Simulation summary

Compound, Space group, Case, Functional, Remark, Formation energy [eV], measured
ZrHf3O8, #121, "neutral Hf vacancy (VHf) (site 2 of 2), 24-atom supercell, elemental reference states", r²SCAN+rVV10, doubtful: it includes the strain energy of another functional's geometry, 19.0, -
PbS, P63mc, "neutral S vacancy, 36-atom cell, Pb-rich", rev-vdW-DF2, doubtful, 0.8, -
InGaS3, R32, "neutral S interstitial, 30-atom cell, from the pure elements", PBE, -, 1.4, -
Cu4Pt, #71, "neutral Pt vacancy (VPt), 35-atom simulation cell, Cu-rich chemical potentials", PET-MAD-S 1.6 (machine-learned potential), -, 1.1, -
NbTiSi4, #38, "neutral Nb vacancy (VNb), 30-atom supercell, elemental reference states", AM05, doubtful: it includes the strain energy of another functional's geometry, 2.1, -
SnSi7, #38, "neutral Sn vacancy (VSn), 32-atom simulation cell, Sn-rich chemical potentials", AM05, doubtful: it includes the strain energy of another functional's geometry, 2.3, -
GaAl2P3, P3m1, "neutral Al vacancy (site 1 of 2), 24-atom cell, from the pure elements", LDA, doubtful: it includes the strain energy of another functional's geometry, 5.1, -
Ge3SiO8, P2/m, "neutral Si-on-Ge antisite (site 2 of 2), 48-atom cell, from the pure elements", SevenNet-l3i5 (machine-learned potential), -, -2.9, -
In4Sb3As, #215, "neutral interstitial As (As_i), 32-atom supercell, elemental reference states", LDA, doubtful: it includes the strain energy of another functional's geometry, 1.5, -
GeC2Si5, #38, "neutral Ge vacancy (VGe), 32-atom supercell, elemental reference states", PBEsol, -, -0.4, -
MoN (molybdenum mononitride), #194, "neutral interstitial B atom (B_i), 32-atom simulation cell, Mo-rich chemical potentials", PBEsol, -, 4.7, -
ZnMg3S2Te2, #35, "neutral interstitial S (S_i), 32-atom supercell, elemental reference states", PBEsol, -, 0.1, -
Al2SbAs, #115, "neutral As vacancy (VAs), 32-atom supercell, elemental reference states", LDA, -, 3.8, -
GeSi5, #44, "neutral interstitial Ge (Ge_i), 30-atom simulation cell, Ge-rich chemical potentials", r2SCAN, -, 4.5, -
SnGeSi14, P-42m, "neutral Si vacancy (site 2 of 5), 32-atom cell, from the pure elements", PBE, doubtful: it includes the strain energy of another functional's geometry, 2.5, -
1T-TiS2, P-3m1, "neutral S interstitial, under +1.5% of biaxial strain in the (0001) plane, 27-atom cell, S-rich", PBE+D3(BJ), -, 1.6, -
Ge3SSeTe, #156, "neutral Te vacancy (VTe), 24-atom supercell, elemental reference states", PET-OMAD-S (machine-learned potential), -, 1.7, -
AlF3, Cmcm, "neutral F vacancy (site 2 of 4), 24-atom cell, F-rich", SevenNet-l3i5 (machine-learned potential), -, 6.8, -
Al2PAs, Cm, "neutral As vacancy (site 3 of 3), 48-atom cell, from the pure elements", MACE-MPA-0 (machine-learned potential), -, 3.3, -
TaTiSi4, #38, "neutral Si antisite on the Ti site (SiTi), 30-atom supercell, elemental reference states", PBE, doubtful: it includes the strain energy of another functional's geometry, 3.8, -
SnVTe4, #10, "neutral Sn vacancy (Vac_Sn), 24-atom supercell, elemental reference states", rVV10, -, 1.0, -
PtSnS2Se2, #156, "neutral Se vacancy (VSe) (next to 3 Sn), 24-atom supercell, elemental reference states", LDA, doubtful: it includes the strain energy of another functional's geometry, 1.3, -
hcp zirconium, -, "neutral Zr vacancy (VZr), 36-atom supercell, elemental reference states", PBE, -, 2.1, "Zr (β (bcc), Im-3m): vacancy formation energy = 1.75 eV"
CoTiSi, #157, "neutral Si vacancy (VSi) (next to 3 Co and 6 Ti), 27-atom supercell, elemental reference states", r2SCAN, -, 3.5, -
Mo2STe3, P3m1, "neutral Mo vacancy (next to 3 S and 3 Te), 24-atom cell, from the pure elements", rev-vdW-DF2, -, 3.7, -
gallium(III) antimonide-I, -, "neutral Ga vacancy (VGa), 32-atom simulation cell, Sb-rich chemical potentials", PBE+D3(BJ), doubtful: it includes the strain energy of another functional's geometry, 1.5, -
Al5Co2, #194, "neutral interstitial Co (Co_i), 28-atom simulation cell, Co-rich chemical potentials", r2SCAN, -, 0.9, -
LaSi2TaO8, I-4m2, "neutral O vacancy (site 1 of 2), 36-atom cell, from the pure elements", PBEsol, -, 5.5, -
rock-salt scandium monophosphide, #225, "neutral interstitial Sc (Sc_i), 32-atom simulation cell, P-rich chemical potentials", PW91, doubtful: it includes the strain energy of another functional's geometry, 7.2, -
Ga2Al3Sb5, Cm, "neutral Al vacancy (site 1 of 3), 30-atom cell, from the pure elements", LDA, -, 2.2, -
R8 elemental silicon, #148, "neutral interstitial Si (Si_i), 32-atom supercell, elemental reference states", LDA, doubtful: it includes the strain energy of another functional's geometry, 2.3, -
GeSi3, #31, "neutral Ge vacancy (VGe), 32-atom simulation cell, Si-rich chemical potentials", r2SCAN, doubtful: it includes the strain energy of another functional's geometry, 4.1, -